Simulation summary

polar orthorhombic (Pca21) Hf0.5Zr0.5O2, (101) film at 0% biaxial strain, one quasi-random Hf16Zr16O64 cell, single domain, axis 1 the long one and 3 along the polarization as counted from fluorite; DFT (LDA) (remark: not checked against measurements); elastic constant C11: 419 GPa; elastic constant C22: 407 GPa; elastic constant C33: 388 GPa; elastic constant C23: 137 GPa; elastic constant C13: 133 GPa; elastic constant C12: 171 GPa
InGaZnO4 (P2/m), S on O's site, with its cations ordered, on the O site with 1 Ga + 3 In neighbours at a mean 2.15 Å, net spin 1 μB at charge +5 and 0 μB at charge +4, in a metastable form at charge +4; DFT-HSE06 (remark: it has rearranged away from the named sites; one charge is never the lowest (negative U); an unsure charge correction; such values missed their lab check); E_rel (q = +5, from the q = +4 geometry): 1.11 eV; electron–phonon coupling strength (Huang–Rhys factor) in charge state +5, from the geometry of charge state +4: 31; effective harmonic phonon energy of the q = +5 potential energy curve in the +5/+4 configuration coordinate diagram: 31 meV; E_rel (q = +4, from the q = +5 geometry): 1.64 eV; electron–phonon coupling strength (Huang–Rhys factor) in charge state +4, from the geometry of charge state +5: 40; effective harmonic phonon energy of the q = +4 potential energy curve in the +5/+4 configuration coordinate diagram: 38 meV
Sn(NMe2)4 adsorbed on bare InP(110), coverage 0.68 per nm², intact; r2SCAN+rVV10 (remark: partly dissociated, with a bond stretched by over 18%; at best metastable, as a reacted form is lower in r2SCAN+rVV10); Bader net charge on the adsorbed molecule or its fragments: -0.16 e; vacuum energy level shift on adsorption: -0.76 eV
O-vacancy defect in an a-Ga-Zn-O film composition of Ga:Zn = 5:1 (atomic), number of atoms: 174, sample index: 8, Fermi level: CBM, reference: ½O2; HSE06 (relaxed in HSE06) (remark: a learned potential made the glass; not checked against measurements); formation energy of the most stable site plus percolation barrier for migration, charge +2: 5.20 eV
[Al(N(CH3)2)2F] adsorbed on a γ-TiAl(110) slab terminated by Al atoms; detailed balance with unit sticking on optB88-vdW//rev-vdW-DF2 (remark: the same calculation in rev-vdW-DF2 missed its lab check on binding energies); log10 of the desorption rate constant in s⁻¹ at 200 °C: -10.7; log10 of the desorption rate constant in s⁻¹ at 300 °C: -5.4; log10 of the desorption rate constant in s⁻¹ at 400 °C: -1.7
(2×1)-reconstructed Si(100) surface with each dimer atom capped by one H, Zr atom (in Cl3Zr; bonded to 3 Cl, and to Si of the surface) of the adsorbed product of the step Si-H* + ZrCl4 → Si-ZrCl3* + HCl, coverage 0.85 × 10¹⁴ cm⁻²; r2SCAN on r2SCAN+rVV10 geometries (remark: the product may have lower forms); atoms-in-molecules (AIM) charge on Zr in the ground state: 2.09 e
reaction Ti(N(CH3)2)* + H* → Ti* + HN(CH3)2* on Si/Ti-terminated C54-TiSi2(131) (axes a < b < c); optB88-vdW//rev-vdW-DF2 (remark: this method puts whole depositions too far uphill); ΔE_r (each adsorbed species calculated separately): 0.41 eV
gas-phase reaction Al(N(CH3)2)2Cl → Al(N(CH3)2)2 + Cl; optB88-vdW//PBE0-D3(BJ) (remark: not checked against measurements); reaction enthalpy at 298 K: 485.8 kJ mol⁻¹